Computed values

Q: What does DFT (r2SCAN) give for Ag1 Ni2 Ta1 in P4/mmm, no. 123 (lattice parameters set to VNi2Ag values) (remark: without LO-TO splitting)?
A: The highest zone-center phonon is 276 cm⁻¹.

Q: What does vdW-DF3-opt1 give for Cr1 Cu8 W1 in P2/m, no. 10 (remark: doubtful: the cell and its end members may not have kept one structure)?
A: The energy of mixing from WCu4 and CrCu4 in the R-3m structure is -12.17 meV/atom.

Task: estimate the hybrid DFT (HSE06) result for Br2 Cl4 Rb2 Ti1 in I4/mmm, no. 139 (+2.4% biaxial (001) strain at constant perpendicular cell length).
Answer: theoretical smallest direct gap 3.157 eV

Task: estimate the DFT (r2SCAN) result for Sr4As2ClBr in P2/m (-1% biaxial strain in the (100) plane) (remark: without LO-TO splitting).
Answer: highest zone-center phonon 181 cm⁻¹

Q: What does DFT (r2SCAN) give for Co2 Ta3 W1 in Fmm2, no. 42 ((001) biaxial strain, ε = +0.75%)?
A: The density of states within about 0.2 eV of the Fermi level is 0.802 states/eV per atom, the energy relative to the unstrained cell is 1.675 meV/atom and the mean in-plane stress, positive in tension is 2.525 GPa.

Task: estimate the hybrid DFT (HSE06) result for Cs1 S1 Se2 V1 in P-1, no. 2.
Answer: theoretical band gap 0.92 eV

Q: What does DFT (PBEsol) give for C4 Mo1 Ti2 Zr1 in Pmmm, no. 47?
A: The volume is 10.6 Å³ per atom.

Q: What does DFT (r2SCAN) give for Ag1 Hg2 In1 S2 Se2 in Cm, no. 8 (remark: without LO-TO splitting)?
A: The highest zone-center phonon is 286 cm⁻¹.

Q: What does DFT (PBEsol) give for Pt4Pd5Au3 in Cm?
A: The density of states within about 0.4 eV of the Fermi level is 1.245 states/eV per atom, the shear modulus (Hill average) is 55.83 GPa, the Young's modulus (Hill average) is 154.7 GPa, the highest zone-centre vibration of the computed cell is 213.0 cm⁻¹, the Poisson's ratio (Hill average) is 0.385 and the longitudinal speed of sound in a polycrystal is 4.160 km/s.

Task: estimate the DFT-LDA result for Cd1 Pb1 Se1 Te1 in P3m1, no. 156 (pressurized to 3 GPa).
Answer: volume 29.2 Å³ per atom

Task: estimate the hybrid DFT (HSE06) result for Hf1 N4 Y3 in Cmmm, no. 65 (remark: doubtful: it includes the strain energy of another functional's geometry).
Answer: formation energy -1.85 eV per atom

Q: What does SevenNet-l3i5 (machine-learned potential) give for Cl4 Cs2 F2 Ge1 in I4/mmm, no. 139?
A: The lowest optical phonon at the zone centre (negative if imaginary) is -27.29 cm⁻¹.

Q: What does DFT (r2SCAN) give for Al3 Ir1 Mg2 in P63/mmc, no. 194?
A: The volume is 16.6 Å³ per atom.

Q: What does vdW-DF3-opt2 give for Cs2 Na1 P1 in P63/mmc, no. 194?
A: The volume is 37.3 Å³ per atom.

Task: estimate the PET-OMat-S (machine-learned potential) result for Ga2 Gd1 Sr1 Zn2 in P-3m1, no. 164.
Answer: formation energy -0.50 eV per atom

Q: What does DFT (PBEsol) give for Al1 Cs1 Si1 in P63/mmc, no. 194?
A: The lowest optical phonon at the zone centre (negative if imaginary) is 38.72 cm⁻¹.

Q: What does DFT (r2SCAN) give for Cr1 Mg2 O8 S1 in Amm2, no. 38?
A: The volume is 11.5 Å³ per atom.

Task: estimate the PET-MAD-S 1.6 (machine-learned potential) result for LiSrSb in P4/nmm.
Answer: lowest optical phonon at the zone centre (negative if imaginary) 81.49 cm⁻¹

Task: estimate the DFT (PBEsol) result for Al1 As2 Ga3 Sb2 in P3m1, no. 156 (remark: without LO-TO splitting).
Answer: highest zone-center phonon 345 cm⁻¹

Q: What does DFT (PBEsol) give for Ge1 Si2 V1 Zr2 in Cmmm, no. 65 (remark: without LO-TO splitting)?
A: The highest zone-center phonon is 372 cm⁻¹.

Q: What does hybrid DFT (HSE06) give for Mo2 Pt1 Rh1 in Pmmm, no. 47?
A: The density of states within about 0.2 eV of the Fermi level is 0.459 states/eV per atom and the mean Fermi velocity is 6.541 10⁵ m/s.

Q: What does DFT (PBEsol) give for cubic Mn2FeGa ((001) biaxial strain, ε = -1%) (remark: doubtful)?
A: The density of states within about 0.2 eV of the Fermi level is 0.969 states/eV per atom, the mean Fermi velocity is 1.331 10⁵ m/s, the spin polarisation near the Fermi level is 88.22 %, the largest spin moment on one atom is 2.511 μB, the energy relative to the unstrained cell is 0.971 meV/atom and the mean in-plane stress, positive in tension is -1.476 GPa.

Q: What does r²SCAN+rVV10+SOC give for Mo1 Ru1 W2 in Fm-3m, no. 225?
A: The formation energy is 0.19 eV per atom.

Q: What does DFT (PBEsol) give for O2 Si1 in C2, no. 5 (-2.4% biaxial (010) strain at constant perpendicular cell length)?
A: The lowest optical phonon at the zone centre (negative if imaginary) is 39.15 cm⁻¹.